First-principles data

GaB3N4 in P-43m was studied in WC (remark: doubtful: it includes the strain energy of another functional's geometry), where its BN–GaN mixing energy (F-43m endmembers as reference) equals 331.9 meV per atom.